DFT results

| Crystal | Case | Method | Remark | Result |
|---|---|---|---|---|
| two-atom system of uncharged C and Mn in free space | state: lowest found, energy reference: free atoms | scalar-relativistic MP2 | not checked against measurements | interaction potential at an internuclear distance of 0.8 Å 52.00 eV; interaction potential at an internuclear distance of 0.9 Å 27.17 eV; interaction potential at an internuclear distance of 1.2 Å 1.613 eV; interaction potential at an internuclear distance of 1.3 Å -1.250 eV; interaction potential at an internuclear distance of 1.4 Å -3.023 eV |
| two-atom system of uncharged Ni and Ge in free space | state: lowest found, energy reference: free atoms | scalar-relativistic ωB97M-V | not checked against measurements | interaction potential at an internuclear distance of 0.25 Å 9273.4 eV; interaction potential at an internuclear distance of 0.3 Å 6059.8 eV; interaction potential at an internuclear distance of 0.35 Å 4101.2 eV; interaction potential at an internuclear distance of 0.4 Å 2760.9 eV; interaction potential at an internuclear distance of 0.45 Å 1920.0 eV; interaction potential at an internuclear distance of 0.5 Å 1382.1 eV |
| two-atom system of uncharged Cr and Fe in free space | state: lowest found, energy reference: free atoms | scalar-relativistic Hartree-Fock | not checked against measurements | interaction potential at an internuclear distance of 1.1 Å 40.52 eV; interaction potential at an internuclear distance of 1.2 Å 27.44 eV; interaction potential at an internuclear distance of 1.3 Å 19.85 eV; interaction potential at an internuclear distance of 1.4 Å 14.41 eV; interaction potential at an internuclear distance of 1.5 Å 10.54 eV; interaction potential at an internuclear distance of 1.6 Å 7.814 eV |
| two-atom system of uncharged K and Ta in free space | state: lowest found, energy reference: free atoms | scalar-relativistic CCSD(T) | not checked against measurements; lacks spin-orbit coupling, which matters here; less sure, as one determinant describes the pair poorly | interaction potential at an internuclear distance of 2 Å 3.103 eV; interaction potential at an internuclear distance of 2.2 Å 1.586 eV |